Computed values

hybrid DFT (HSE06) run on barium carbonate [R3m, No. 160], +1% biaxial strain in (0001), no Poisson relaxation finished: mean nearest-neighbor separation = 1.579 angstrom, shortest Ba nearest-neighbour distance = 2.743 angstrom, longest Ba–X distance (X = first-shell neighbor) = 2.903 angstrom
r²SCAN+D3(BJ) run on TiHfSe₄ [P2/m, No. 10], +2% biaxial strain in (100), no Poisson relaxation finished: mean nearest-neighbor separation = 2.603 angstrom, shortest Ti nearest-neighbour distance = 2.590 angstrom, longest Ti–X distance (X = first-shell neighbor) = 2.591 angstrom
DFT (r2SCAN) run on GaIn₆AlN₈ [P3m1, No. 156], at the lattice parameters of ScIn₆GaN₈ finished: mean nearest-neighbor separation = 2.085 angstrom, average nearest-neighbor distance at the 4-coordinate Al site = 2.032 angstrom
DFT (r2SCAN) run on WMo₃O₁₂ [P1, No. 1], +3% biaxial strain in (001), no Poisson relaxation finished: mean nearest-neighbor separation = 1.759 angstrom
DFT (r2SCAN) run on zirconia [P4₂/nmc, No. 137], ε = +2% along [001], all other strain components zero finished: mean nearest-neighbor separation = 2.068 angstrom, shortest O nearest-neighbour distance = 2.068 angstrom, longest O–X distance (X = first-shell neighbor) = 2.068 angstrom
DFT-PBEsol run on Hg₃SSeTe [P3m1, No. 156], at the lattice parameters of Cd₃SSeTe finished: mean nearest-neighbor separation = 2.609 angstrom, average nearest-neighbor distance at the 4-coordinate Hg site = 2.660 angstrom
DFT (r2SCAN) run on Al₃Ga₅P₅As₃ [P3m1, No. 156], at the lattice parameters of In₅Al₃P₅As₃ finished: mean nearest-neighbor separation = 2.507 angstrom, average nearest-neighbor distance at the 4-coordinate Ga site = 2.518 angstrom
DFT (r2SCAN) run on Ti3MoRu2 [P4/mmm], on the lattice of Zr3MoRu2 finished: mean nearest-neighbor separation = 2.833 angstrom, average nearest-neighbor distance at the 8-coordinate Ti site = 2.846 angstrom
DFT (r2SCAN) run on NiAs-type CuSn, +1.5% [0001]/[112̄0] shear strain finished: mean nearest-neighbor separation = 2.595 angstrom, shortest Sn nearest-neighbour distance = 2.684 angstrom, longest Sn–X distance (X = first-shell neighbor) = 2.713 angstrom
DFT (r2SCAN) run on In2AlGaN3Sb [Cm], on the lattice of In2AlGaN3As finished: mean nearest-neighbor separation = 2.054 angstrom, average nearest-neighbor distance at the 4-coordinate Sb site = 2.557 angstrom
DFT (r2SCAN) run on Li₂RbCsTe₂ [P4mm, No. 99], at the lattice parameters of CsRbLi₂Se₂ finished: mean nearest-neighbor separation = 2.997 angstrom, average nearest-neighbor distance at the 4-coordinate Te site = 2.724 angstrom
DFT-PBEsol run on CuCsF₅ [Immm, No. 71] (remark: doubtful) finished: mean nearest-neighbor separation = 1.994 angstrom, average nearest-neighbor distance at the 6-coordinate Cu site = 1.834 angstrom
DFT (r2SCAN) run on PbO2 [P42/mnm], on the lattice of SnO2 finished: mean nearest-neighbor separation = 2.047 angstrom, average nearest-neighbor distance at the 6-coordinate Pb site = 2.068 angstrom
DFT (r2SCAN) run on HfTaIn4 [P4/mmm], +2% biaxial strain in the (001) plane, other dimensions held finished: mean nearest-neighbor separation = 2.954 angstrom, shortest Ta nearest-neighbour distance = 3.086 angstrom, longest Ta–X distance (X = first-shell neighbor) = 3.106 angstrom
DFT (r2SCAN) run on Ga5PAs3Sb [R3m], on the lattice of In5PAs3Sb finished: mean nearest-neighbor separation = 2.621 angstrom, average nearest-neighbor distance at the 4-coordinate Ga site = 2.669 angstrom
DFT-PBEsol run on AgInCu [P2₁/m, No. 11], at the lattice parameters of CuInSn finished: mean nearest-neighbor separation = 2.666 angstrom, average nearest-neighbor distance at the 5-coordinate Ag site = 2.763 angstrom
DFT-PBEsol run on Ga2TeSe [R-3m], +4.5% shear strain between [11-20] and [1-100] finished: mean nearest-neighbor separation = 2.742 angstrom, shortest Ga nearest-neighbour distance = 2.708 angstrom, longest Ga–X distance (X = first-shell neighbor) = 2.897 angstrom
DFT-PBEsol run on Ni₂Lu₂GeSi [P6̄m2, No. 187], at the lattice parameters of La₂Ni₂GeSi finished: mean nearest-neighbor separation = 2.598 angstrom, average nearest-neighbor distance at the 12-coordinate Lu site = 3.166 angstrom
DFT-PBEsol run on BaAg2As4 [Fddd], on the lattice of BaAg2P4 finished: mean nearest-neighbor separation = 2.589 angstrom, average nearest-neighbor distance at the 3-coordinate As site = 2.464 angstrom
DFT (r2SCAN) run on RuCuZn [P4/nmm], on the lattice of RuCuAl finished: mean nearest-neighbor separation = 2.518 angstrom, average nearest-neighbor distance at the 14-coordinate Zn site = 2.724 angstrom
DFT (r2SCAN) run on MoV₂O₈ [Cmm2, No. 35], ε = +2% along [100], all other strain components zero finished: mean nearest-neighbor separation = 1.728 angstrom, shortest Mo nearest-neighbour distance = 1.693 angstrom, longest Mo–X distance (X = first-shell neighbor) = 1.906 angstrom
DFT (r2SCAN) run on ZnCdPdSc [F4̄3m, No. 216], at the lattice parameters of ScPdAuZn finished: mean nearest-neighbor separation = 2.780 angstrom, average nearest-neighbor distance at the 8-coordinate Cd site = 2.780 angstrom
DFT (r2SCAN) run on spinel cadmium indate [Fd3̄m, No. 227], +2% biaxial strain in (110), no Poisson relaxation finished: mean nearest-neighbor separation = 2.212 angstrom, shortest O nearest-neighbour distance = 2.205 angstrom, longest O–X distance (X = first-shell neighbor) = 2.246 angstrom
hybrid DFT (HSE06) run on Cu₂Mg₂Ca₃As₄ [P3̄m1, No. 164], at the lattice parameters of Sr₃Mg₂Cu₂As₄ finished: mean nearest-neighbor separation = 2.746 angstrom, mean first-shell distance ⟨R⟩ for the Ca site = 3.241 angstrom
DFT (r2SCAN) run on Sc2MgSi2 [P4/mbm], on the lattice of Sc2AlSi2 finished: mean nearest-neighbor separation = 2.534 angstrom, average nearest-neighbor distance at the 4-coordinate Mg site = 2.608 angstrom
DFT (r2SCAN) run on GaAl2N2P [P3m1], -2.25% uniaxial strain along [11-20], other dimensions held finished: mean nearest-neighbor separation = 1.978 angstrom, shortest Ga nearest-neighbour distance = 1.957 angstrom, longest Ga–X distance (X = first-shell neighbor) = 2.021 angstrom
DFT (r2SCAN) run on AgCuIn2Te4 [I-42m], +2% biaxial strain in the (001) plane, other dimensions held finished: mean nearest-neighbor separation = 2.703 angstrom, shortest Cu nearest-neighbour distance = 2.613 angstrom, longest Cu–X distance (X = first-shell neighbor) = 2.613 angstrom
DFT (r2SCAN) run on Pt2Zn2Si [P-3m1], on the lattice of Pt2Zn2Ge finished: mean nearest-neighbor separation = 2.547 angstrom, average nearest-neighbor distance at the 6-coordinate Si site = 2.524 angstrom
hybrid DFT (HSE06) run on BiNi₂PO₇ [Cm, No. 8], at the lattice parameters of Ni₂VPO₇ finished: mean nearest-neighbor separation = 1.742 angstrom, average nearest-neighbor distance at the 4-coordinate Bi site = 1.952 angstrom
DFT (r2SCAN) run on CdAlLa₂ [P4/mmm, No. 123], at the lattice parameters of La₂InCd finished: mean nearest-neighbor separation = 3.391 angstrom, average nearest-neighbor distance at the 8-coordinate Al site = 3.359 angstrom
DFT (r2SCAN) run on TlRbSe [R3m, No. 160], at the lattice parameters of RbTlS finished: mean nearest-neighbor separation = 3.037 angstrom, average nearest-neighbor distance at the 6-coordinate Se site = 3.098 angstrom
DFT (r2SCAN) run on FrCs3Br4 [Cmmm], -2.25% biaxial strain in the (010) plane, other dimensions held finished: mean nearest-neighbor separation = 3.587 angstrom, shortest Fr nearest-neighbour distance = 3.628 angstrom, longest Fr–X distance (X = first-shell neighbor) = 3.709 angstrom